DFT results

At the HSEsol level, monoclinic MnFeNi10 [C2/m] shows a net magnetization of 1.24 μB per atom. At the PBEsol level, Co2Mn3O8 [P63mc] (remark: not the ground state) shows a net magnetization of 0.85 μB per atom. At the PBEsol level, cubic Pt7Ni [Fm-3m] (remark: doubtful) shows a net magnetization of 0.23 μB per atom. At the r²SCAN level, CaNiC [P42/mmc] (on the lattice of CaNiN) shows a net magnetization of 0.00 μB per atom. According to LDA (VWN), tetragonal RuTiAl [I4mm] (+6.75% shear deformation between [110] and [001]) has a net magnetization of 0.00 μB per atom. According to r²SCAN+rVV10, monoclinic Mg3VO4 [P2/c] has a net magnetization of 0.00 μB per atom. At the PBEsol level, tetragonal PdNi2Al [P4/mmm] (at 5 GPa) shows a net magnetization of 0.15 μB per atom. According to r²SCAN, CoAl2 [Fm-3m] (on the lattice of PtAl2) has a net magnetization of 0.00 μB per atom. At the HSE03 level, hexagonal AgCuFe2O4 [P-6m2] (remark: doubtful: the run may have ended in a false, metastable or unconverged electronic or spin state) shows a net magnetization of 0.25 μB per atom. At the r²SCAN+rVV10 level, hexagonal MoVSe4 [P-6m2] shows a net magnetization of 0.17 μB per atom. At the r²SCAN+rVV10 level, rhombohedral NiMoO3 [R-3] (-2% (0001) biaxial strain) shows a net magnetization of 0.21 μB per atom. According to HSE06, cubic Mn3Pb [Fm-3m] (remark: not the ground state) has a net magnetization of 3.25 μB per atom.